Computed values

Ca2MgAu3Al4 [C222], Ga_Al defect (site 1 of 3), 1 out of 12 | r²SCAN+SOC | D(E) averaged from about 0.4 eV below to about 0.4 eV above EF: 0.457 states/eV per atom
La2Pd4Zn3In [P-4m2], neutral La_Pd defect (site 1 of 3), supercell of 30 atoms | HSE06 | D(E) averaged from about 0.4 eV below to about 0.4 eV above EF: 0.535 states/eV per atom
Y2CoPdC [P4/mmm], Cd substituting for Pd, 1 in 6 | PBEsol | D(E) averaged from about 0.4 eV below to about 0.4 eV above EF: 0.484 states/eV per atom
ScHf3N2 [P-3m1] | vdW-DF2 | D(E) averaged from about 0.4 eV below to about 0.4 eV above EF: 0.738 states/eV per atom
Ti4N2PSb [P-6m2] | TM | D(E) averaged from about 0.4 eV below to about 0.4 eV above EF: 0.544 states/eV per atom
NbW2S3Se3 [P3m1], neutral V_W defect (site 2 of 2), supercell of 36 atoms | rVV10 | D(E) averaged from about 0.4 eV below to about 0.4 eV above EF: 0.494 states/eV per atom
Ba2Mg4In3Ga [P-4m2] | HISS | D(E) averaged from about 0.4 eV below to about 0.4 eV above EF: 0.518 states/eV per atom
Zr5CoSb3 [P63/mcm] | PBEsol | D(E) averaged from about 0.4 eV below to about 0.4 eV above EF: 0.710 states/eV per atom
SrCoGa5 [P4/mmm], Ge_Ga defect (12-fold site), 1 out of 20 | rev-vdW-DF2 | D(E) averaged from about 0.4 eV below to about 0.4 eV above EF: 0.408 states/eV per atom
Ga2Al2N3P [R3m], neutral N_P defect, supercell of 32 atoms | PBEsol | D(E) averaged from about 0.4 eV below to about 0.4 eV above EF: 0.063 states/eV per atom
Sr4Au6AlGa [Fmm2] | r2SCAN | D(E) averaged from about 0.4 eV below to about 0.4 eV above EF: 0.507 states/eV per atom
HfAsP [P4/nmm], Sc_Hf defect, 1 out of 8 | HSE06 | D(E) averaged from about 0.4 eV below to about 0.4 eV above EF: 0.275 states/eV per atom